La$_{3}$BiCu$_{2}$O$_{8}$ in P4mm, no. 99 / DFT (r2SCAN) / shear modulus 57.3 GPa / Young's modulus 151 GPa / Poisson ratio 0.32 / density 7.35 g/cm³ / hydrostatic bulk modulus 134 GPa / universal anisotropy index 1.0
BaCa6O(PO4)4 in R-3m / DFT (r2SCAN) / shear modulus 51.0 GPa / Young's modulus 131 GPa / Poisson ratio 0.28 / density 3.53 g/cm³ / hydrostatic bulk modulus 99.0 GPa / universal anisotropy index 0.36
Ba2CoAgN in P4/mmm / DFT (r2SCAN) / shear modulus 27.8 GPa / Young's modulus 71.2 GPa / Poisson ratio 0.28 / density 6.25 g/cm³ / hydrostatic bulk modulus 52.5 GPa / universal anisotropy index 2.0
La$_{2}$IrPd$_{3}$Si$_{4}$ in P$\bar{4}$m2, no. 115 / DFT (r2SCAN) / shear modulus 50.3 GPa / Young's modulus 134 GPa / Poisson ratio 0.33 / density 8.26 g/cm³ / hydrostatic bulk modulus 133 GPa / universal anisotropy index 1.6
strontium pyroborate in P2$_{1}$/c, no. 14 / DFT (r2SCAN) / shear modulus 31.8 GPa / Young's modulus 84.0 GPa / Poisson ratio 0.32 / density 3.74 g/cm³ / hydrostatic bulk modulus 72.5 GPa / universal anisotropy index 1.2
Hf$_{2}$AuSb$_{3}$ in P$\bar{4}$m2, no. 115 / DFT (r2SCAN) / shear modulus 44.3 GPa / Young's modulus 117 GPa / Poisson ratio 0.32 / density 11.2 g/cm³ / hydrostatic bulk modulus 107 GPa / universal anisotropy index 1.0
BaVO$_{3}$ in Cm, no. 8 / r2SCAN+U / shear modulus 56.7 GPa / Young's modulus 146 GPa / Poisson ratio 0.29 / density 5.88 g/cm³ / hydrostatic bulk modulus 116 GPa / universal anisotropy index 0.68
LaPd$_{2}$GaGe in P4/nmm, no. 129 / DFT (r2SCAN) / shear modulus 28.4 GPa / Young's modulus 78.7 GPa / Poisson ratio 0.38 / density 8.42 g/cm³ / hydrostatic bulk modulus 113 GPa / universal anisotropy index 1.9
Ag$_{2}$SiTe$_{2}$Se in Cmc2$_{1}$, no. 36 / r2SCAN+rVV10 / shear modulus 13.2 GPa / Young's modulus 36.3 GPa / Poisson ratio 0.38 / density 5.74 g/cm³ / hydrostatic bulk modulus 48.8 GPa / universal anisotropy index 0.26
Ba$_{6}$AsP$_{2}$ in C2/m, no. 12 / r2SCAN+rVV10 / shear modulus 7.1 GPa / Young's modulus 18.1 GPa / Poisson ratio 0.28 / density 3.61 g/cm³ / hydrostatic bulk modulus 12.4 GPa / universal anisotropy index 2.2
Pb$_{9}$(ClO$_{4}$)$_{2}$F$_{16}$ in R$\bar{3}$, no. 148 / r2SCAN+rVV10 / shear modulus 16.1 GPa / Young's modulus 43.4 GPa / Poisson ratio 0.35 / density 6.90 g/cm³ / hydrostatic bulk modulus 47.1 GPa / universal anisotropy index 0.44
K$_{2}$Pd(OH)$_{6}$ in R$\bar{3}$, no. 148 / DFT (r2SCAN) / shear modulus 18.1 GPa / Young's modulus 47.0 GPa / Poisson ratio 0.30 / density 3.20 g/cm³ / hydrostatic bulk modulus 38.5 GPa / universal anisotropy index 1.3 [experiment: density 3.18 g/cm³ (X-ray density, X-ray diffraction)]
Sr$_{2}$ZnBiSb in Cmc2$_{1}$, no. 36 / r2SCAN+rVV10 / shear modulus 21.0 GPa / Young's modulus 52.9 GPa / Poisson ratio 0.26 / density 5.82 g/cm³ / hydrostatic bulk modulus 35.0 GPa / universal anisotropy index 0.89
Zr$_{5}$SbAs$_{2}$ in I4/mcm, no. 140 / DFT (r2SCAN) / shear modulus 79.7 GPa / Young's modulus 199 GPa / Poisson ratio 0.25 / density 7.40 g/cm³ / hydrostatic bulk modulus 132 GPa / universal anisotropy index 0.02
Y$_{3}$Ni$_{2}$Si$_{4}$ in C2/m, no. 12 / DFT (r2SCAN) / shear modulus 64.4 GPa / Young's modulus 162 GPa / Poisson ratio 0.26 / density 4.98 g/cm³ / hydrostatic bulk modulus 108 GPa / universal anisotropy index 0.21
YAg$_{4}$Si$_{2}$ in Cmmm, no. 65 / DFT (r2SCAN) / shear modulus 42.2 GPa / Young's modulus 112 GPa / Poisson ratio 0.32 / density 7.57 g/cm³ / hydrostatic bulk modulus 104 GPa / universal anisotropy index 0.32
RbVF$_{4}$ in Cmmm, no. 65 / r2SCAN+U / shear modulus 12.7 GPa / Young's modulus 35.4 GPa / Poisson ratio 0.39 / density 3.61 g/cm³ / hydrostatic bulk modulus 52.8 GPa / universal anisotropy index 24
CaAu4Zn6 in P-6m2 / DFT (r2SCAN) / shear modulus 13.6 GPa / Young's modulus 38.9 GPa / Poisson ratio 0.43 / density 10.4 g/cm³ / hydrostatic bulk modulus 97.9 GPa / universal anisotropy index 0.39
In$_{2}$IrO$_{6}$ in P4$_{2}$/mnm, no. 136 / DFT (r2SCAN) / shear modulus 62.5 GPa / Young's modulus 169 GPa / Poisson ratio 0.35 / density 7.79 g/cm³ / hydrostatic bulk modulus 186 GPa / universal anisotropy index 2.1
La$_{15}$Y$_{4}$Sc in P4/mmm, no. 123 / DFT (r2SCAN) / shear modulus 19.5 GPa / Young's modulus 46.6 GPa / Poisson ratio 0.20 / density 5.61 g/cm³ / hydrostatic bulk modulus 25.7 GPa / universal anisotropy index 0.68
Y$_{2}$InAs in Cmcm, no. 63 / r2SCAN+rVV10 / shear modulus 36.6 GPa / Young's modulus 93.7 GPa / Poisson ratio 0.28 / density 5.82 g/cm³ / hydrostatic bulk modulus 70.5 GPa / universal anisotropy index 1.9
C4H10O in P1 / r2SCAN+rVV10 / shear modulus 5.1 GPa / Young's modulus 13.4 GPa / Poisson ratio 0.31 / density 1.12 g/cm³ / hydrostatic bulk modulus 11.1 GPa / universal anisotropy index 5.8
Sc$_{8}$CoAg$_{2}$ in C2/m, no. 12 / DFT (r2SCAN) / shear modulus 34.2 GPa / Young's modulus 88.0 GPa / Poisson ratio 0.29 / density 4.50 g/cm³ / hydrostatic bulk modulus 69.0 GPa / universal anisotropy index 0.39
HfTa$_{5}$C$_{4}$ in C2/m, no. 12 / DFT (r2SCAN) / shear modulus 136 GPa / Young's modulus 348 GPa / Poisson ratio 0.28 / density 14.3 g/cm³ / hydrostatic bulk modulus 263 GPa / universal anisotropy index 0.32
CoAsO$_{4}$ in I4$_{1}$md, no. 109 / r2SCAN+U / shear modulus 126 GPa / Young's modulus 323 GPa / Poisson ratio 0.28 / density 6.12 g/cm³ / hydrostatic bulk modulus 241 GPa / universal anisotropy index 4.9
MoPd2 in Immm / DFT (r2SCAN) / shear modulus 105 GPa / Young's modulus 275 GPa / Poisson ratio 0.31 / density 11.5 g/cm³ / hydrostatic bulk modulus 241 GPa / universal anisotropy index 0.78
MnRhGeO$_{6}$ in P4$_{2}$nm, no. 102 / r2SCAN+U / shear modulus 115 GPa / Young's modulus 299 GPa / Poisson ratio 0.30 / density 6.22 g/cm³ / hydrostatic bulk modulus 250 GPa / universal anisotropy index 1.8
AgZrF$_{6}$ in P$\bar{1}$, no. 2 / DFT (r2SCAN) / shear modulus 12.0 GPa / Young's modulus 28.0 GPa / Poisson ratio 0.17 / density 4.20 g/cm³ / hydrostatic bulk modulus 9.9 GPa / universal anisotropy index 8.2
BaAgIn in C2/m, no. 12 / DFT (r2SCAN) / shear modulus 12.4 GPa / Young's modulus 32.6 GPa / Poisson ratio 0.31 / density 6.53 g/cm³ / hydrostatic bulk modulus 28.3 GPa / universal anisotropy index 1.8
ruarsite (RuAsS) / DFT (r2SCAN) / shear modulus 115 GPa / Young's modulus 280 GPa / Poisson ratio 0.22 / density 7.09 g/cm³ / hydrostatic bulk modulus 165 GPa / universal anisotropy index 0.32 [experiment: density 7.08 g/cm³ (ruarsite)]
Y$_{3}$Co$_{7}$Ga$_{2}$ in R$\bar{3}$m, no. 166 / DFT (r2SCAN) / shear modulus 50.3 GPa / Young's modulus 132 GPa / Poisson ratio 0.32 / density 7.48 g/cm³ / hydrostatic bulk modulus 119 GPa / universal anisotropy index 0.48
CaAu4Bi in F-43m / DFT (r2SCAN) / shear modulus 26.4 GPa / Young's modulus 72.7 GPa / Poisson ratio 0.38 / density 13.5 g/cm³ / hydrostatic bulk modulus 101 GPa / universal anisotropy index 0.17